{"compound": "Pd(111) (clean surface)", "system": "ordered monolayer of the phosphonic acid C6H7O3P (R-PO(OH)2 → RPO3H* + ½ H2, R = phenyl), 5.09 molecules per nm², 2 per cell", "method": "optB88-vdW on rev-vdW-DF2 geometries", "remark": "not checked against measurements; r2SCAN+rVV10's magnetism here may be an artefact; noisy by about 0.05 eV", "Φ_bare [eV]": 5.59}
{"compound": "clean (101) facet of anatase-phase TiO2", "system": "ordered monolayer of the thiol C12H10S (R-SH → RS* + H*, R = biphenyl-4-yl, H* on a surface anion), 5.17 molecules per nm², 2 per cell", "method": "r2SCAN+rVV10 on rev-vdW-DF2 geometries", "remark": "this kind of calculation missed its lab check; such changes were mostly too negative; protons moved, so the layer isn't quite the equation's product", "coating-induced vacuum level shift without band bending [eV]": -1.24}
{"compound": "amorphous In-Ga-Zn oxide (In:Ga:Zn = 3:1:2)", "system": "O atom (of a hydroxyl; neighbours In at 2.12 Å (which has 5 O), In at 2.14 Å (5 O); H at 0.981 Å; 0.98 Å from the defect) at interstitial H (charge +1; as a hydroxyl; nearest metals In at 2.6 Å, In at 2.7 Å, In at 2.7 Å, Zn at 2.9 Å and Ga at 3.0 Å), 1 eV broadening, energy scale calibrated to ZnO's measured peak", "method": "r2SCAN with a full core hole", "remark": "such values missed their lab check; a learned potential made the glass; the structure isn't a minimum in HSE06", "X-ray absorption onset E_onset at the O K edge (0.25 Mb criterion) [eV]": 533.11, "O K-edge XAS intensity-weighted average energy (IWAE, 528–548 eV) [eV]": 539.28, "location of the 1st of 2 maxima in the O K-edge absorption cross-section [eV]": 534.4, "O K-edge absorption peak energy (2nd of 2 peaks) [eV]": 538.4}
{"compound": "interstitial O near the a-Al2O3/a-SiO2 interface", "system": "2.0 Å into the amorphous Al2O3 from interface 1, bonded to 3 Al at charge +2, bonded to 4 Al at charge -2", "method": "HISS", "remark": "one site in one model; a metastable level in HSE06; includes a wider rearrangement of the stack; not converged with the cell's size; an unsure charge correction; the same calculation in HSE06 missed its lab check", "(-1/-2) charge transition level above the a-Al2O3 VBM [eV]": 1.35}
{"compound": "bare Au(111)", "system": "ordered monolayer of the phosphonic acid C6H6F9O3P (R-PO(OH)2 → RPO3H* + ½ H2, R = 1H,1H,2H,2H-perfluorohexyl), 2.29 molecules per nm², 1 per cell", "method": "BEEF-vdW on rev-vdW-DF2 geometries", "remark": "not checked against measurements; without the herringbone reconstruction", "ΔE_rxn per molecule (vs uncoated surface + gas, negative if favourable) [eV]": -0.47, "Φ_bare [eV]": 5.38}
{"compound": "wurtzite OZn", "system": "point defect Rh_Zn, charge +2, spin 1/2, about Cs symmetry, nucleus: Zn with 4 O at 1.94 to 2.06 Å, 3.42 Å from the atom with the most spin, mean of 2 alike", "method": "HSE06", "⁶⁷Zn electric quadrupole coupling e²qQ/h [MHz]": 21.9, "quadrupole asymmetry parameter": 0.08, "∫(ρ↑ − ρ↓) dV over the atom's Voronoi cell [electrons]": 0.004, "PAW-sphere s spin population of the atom [electrons]": 0.001, "p contribution to the site's PAW-sphere spin magnetisation [electrons]": 0.002, "d-orbital spin population in the atom's PAW sphere [electrons]": 0.003}
{"compound": "clean GaAs(110)", "system": "reaction Zn(C2H5)2(g) → ZnC2H5* + C2H5* (dissociative adsorption; ZnC2H5 goes to the As atom and C2H5 to the Ga atom) at two top atoms that face each other across a trough (bare Ga and bare As), 1.35 nm² cell", "method": "RPBE//r2SCAN+rVV10", "remark": "r2SCAN+rVV10 missed its lab check on barriers", "activation barrier from the adsorbed state [eV]": 0.10, "transition state energy with respect to the isolated reactants [eV]": 0.45, "backward reaction barrier [eV]": 0.39, "energetic span δE, max(E_j − E_i) with state j after state i [eV]": 0.45}
{"compound": "CMo", "space_group": "P-6m2", "system": "point defect La_Mo", "method": "r2SCAN", "QTAIM atomic charge q(La) [e]": 1.23, "La site moment, m(La) [Bohr magnetons]": 0, "relaxation volume ΔV_rel [Å3]": 12.2, "d_min(La-C) [angstrom]": 2.40, "d_min(La-Mo) [angstrom]": 2.86}
{"compound": "the reaction CH3CH2CHC* → CH3CHCHC* + H* on Al/Cu-terminated η2-CuAl(001) (axes b < c < a)", "method": "rev-vdW-DF2", "C-H bond length in the transition state (breaking bond) [angstrom]": 1.70, "imaginary frequency of the transition state (magnitude, rigid slab) [cm^-1]": 906, "transition-state net Bader charge of the adsorbate [e]": -2.01, "ΔZPE‡ (forward) [eV]": -0.18}
{"compound": "hexagonal GaN", "system": "point defect Sr_Ga, charge +1, spin 1, about Cs symmetry, nucleus: Sr with 5 N at 2.30 to 3.00 Å, part of the defect, 2.34 Å from the atom with the most spin", "method": "HSE06", "∫(ρ↑ − ρ↓) dV over the atom's Voronoi cell [electrons]": 0.093, "PAW-sphere s spin population of the atom [electrons]": 0.020, "p contribution to the site's PAW-sphere spin magnetisation [electrons]": 0.037, "d-orbital spin population in the atom's PAW sphere [electrons]": 0.084, "f component of the site's PAW-sphere spin magnetisation [electrons]": 0.009}
{"compound": "gas-phase dissociation S(NHMe)(NEtMe) → S(NHMe) + NEtMe", "method": "PBE0-D3(BJ)//ωB97X-D3(BJ)", "remark": "not checked against measurements", "bond strength (BDE, 0 K) [eV]": 2.00}
{"compound": "the aqueous oxidation of the Si-Si bond of Si(OH)3-SiH(SiH3)2 (a cluster model of silicon) by HO2⁻", "system": "3 further explicit waters, etchant at 1 mol/L, multistep oxidation", "method": "ωB97M-V/SMD//B3LYP-D4", "remark": "this method missed its lab check", "E_el(reactant complex) − E_el(separated reactants) [kJ/mol]": -84.3, "electronic energy ΔE of the first TS (formation of the silicon-oxygen bond) with the isolated reactants as zero [kJ/mol]": -55.2, "ΔE_elec of the intermediate (adduct) vs. separated reactants [kJ/mol]": -78.6, "ΔE_el of the second saddle point vs. separated reactants, Si-O forms, Si-Si breaks, O-O breaks and H transfer [kJ/mol]": -53.5, "product complex (PC) electronic energy relative to infinitely separated reactants [kJ/mol]": -610.9}
{"compound": "H-covered Ge(110) with one adatom bound to each topmost Ge", "system": "etch step (*Ge)Ge(OH)3 + H2O(g) → *GeH + Ge(OH)4(g) (H2O breaking the last Ge-Ge back bond; once the site has reacted with 2 H2O), 1.36 nm² cell", "method": "r2SCAN+rVV10", "remark": "may include the relief of strain in an etched pit; other bonds change too", "equilibrium length of the product's new Ge-H bond [angstrom]": 1.54}
{"compound": "interstitial F in amorphous Ga-Zn oxide (Ga:Zn = 1:5)", "method": "HSE06", "remark": "a learned potential made the glass; not checked against measurements; a lower hop is often missed; one hop doesn't show how mobile it is", "σ(E_m,min) over sites, F single hop, q = -1 [eV]": 0.30}
{"compound": "amorphous In-Ga-Zn oxide (In:Ga:Zn = 1:3:2)", "system": "O atom (bonded to 1 In, 1 Ga and 1 Zn at 1.87 to 2.13 Å), defect-free, quenched sample 8", "method": "HSE06 on r2SCAN geometries", "remark": "such values missed their lab check; a learned potential made the glass", "C_Q (e²qQ/h) of ¹⁷O [MHz]": 4.27}
{"compound": "otherwise H-terminated Si(110)", "system": "gain peak (mostly the Ge-H stretch of GeH3 bonded to Ge) in the infrared difference spectrum (after less before, reacting groups only, field normal to the surface, 20 cm-1 line width) of the step Ge2H6(g) → GeH3* + GeH3* (at two bonded surface atoms (bare Ge and bare Ge)), 1.3 nm² cell", "method": "r2SCAN+rVV10", "remark": "the product may have lower forms", "harmonic wavenumber [cm^-1]": 2163}
{"compound": "an O vacancy near the interface of SiO2 on Si(111)", "system": "0.6 Å into the amorphous SiO2 from interface 1, at a site bonded to 2 Si", "method": "HSE06", "remark": "one site in one model", "total spin moment in charge state 0 [Bohr magnetons]": 0.00, "minimum silicon–silicon separation across the vacancy in the 0 charge state [angstrom]": 2.57}
{"compound": "perovskite SrTiO3 with 2 Sr replaced by Pb in a supercell of 8 formula units", "system": "one quasi-random cell, stress-free, space group Pm, pseudocubic axes a ≤ b ≤ c", "method": "PBEsol", "remark": "the same calculation in PBEsol on the r2SCAN+rVV10 structure missed its lab check; its symmetry isn't settled", "optical relative permittivity parallel to a": 6.58, "optical dielectric constant along the b axis": 6.37, "ε_∞ (E ∥ c)": 6.33}
{"compound": "amorphous In-Zn oxide (In:Zn = 1:3)", "system": "O atom (bonded to 1 In and 3 Zn; 1.96 Å from the defect) at interstitial H (charge +1; as a hydroxyl; nearest metals Zn at 2.3 Å, Zn at 2.5 Å, Zn at 2.5 Å, Zn at 2.5 Å and In at 2.6 Å)", "method": "r2SCAN", "remark": "such values missed their lab check; a learned potential made the glass", "C_Q (e²qQ/h) of ¹⁷O [MHz]": 0.96, "η (EFG)": 0.76}
{"compound": "the gas-phase oxidative addition RuH2(PF3)3 + SiH4 → RuH3(SiH3)(PF3)3", "method": "ωB97X-D3(BJ)", "remark": "an atom bridges the metal and another atom in the product; the path may end in a higher isomer of the product", "silicon–hydrogen distance across the broken bond in the product [angstrom]": 3.94, "Mayer bond index for the cleaved Si-H bond in the product": 0.00, "d(Ru–Si) of the new bond in the product [angstrom]": 2.49, "Mayer bond order of the new Ru-Si bond in the product": 0.60, "d(Ru–H) of the new bond in the product [angstrom]": 1.63, "Mayer bond order of the new Ru-H bond in the product": 0.81}
{"compound": "reaction Ir(hfac)(CO)2(g) + 5/2 N2H4(g) → Ir(s) + 2 CO2(g) + 5 HCN(g) + 6 HF(g)", "system": "hfac: hexafluoroacetylacetonate", "method": "CCSD(T) with measured sublimation enthalpies", "ΔH_r at 298 K [eV]": -1.21}
{"compound": "Si3N4 on polar-face GaN", "system": "Ga atom (bonded to 3 N at 1.92 to 1.93 Å; 2.0 Å from the defect's centre; 5.9 Å into the GaN from the interface at the Ga face (0001) of GaN) at an N vacancy (charge +1; 6.0 Å into the GaN from the interface at the N face (000-1) of GaN) in a stack", "method": "PBEsol ΔSCF on HSE06 geometries", "remark": "atoms' shifts narrowly missed their lab check; one small model of the interface", "Ga 2p binding energy minus its average over interior sites of the GaN without the defect [eV]": 0.57, "initial-state term of the Ga 2p XPS chemical shift, measured from the mean peak position within the GaN layer of the defect-free model [eV]": 0.97, "screening contribution to the Ga 2p core-level shift, referenced to the average inside the GaN without the defect [eV]": -0.40}
{"compound": "A-type La2O3", "system": "Ge_La–Si_La pair, charge 0, C1 but nearly Cs symmetry, local vibrational mode: the 3rd highest of 4 found about its light atoms, mainly a stretch of O-Si", "method": "PBEsol at r2SCAN's lattice", "remark": "its lab check passed, but had no case like this", "harmonic wavenumber [cm^-1]": 792}
{"compound": "organosilicate glass (SiCOH) with one methyl group to each Si (modelled as Si22C22O33H66)", "system": "reaction Si-CH3 + H2S → Si-SH + CH4 of one molecule with one Si-CH3 bond, at one 1.85 Å bond picked for a low product, with the attacked Si bonded to 2 O and 2 C, and the leaving C to 3 H and 1 Si at angles of 111°, 111° and 112° to the bond", "method": "r2SCAN+rVV10", "remark": "barely checked against measurements; the glass is a bond-switching model; probably about 0.2 eV too low, to judge by coupled cluster on molecules", "relative TS energy ΔE_TS (w.r.t. the gas-phase reactant and guest-free glass) [eV]": 1.98, "energy barrier relative to the most stable pre-reaction complex at the bond [eV]": 2.23}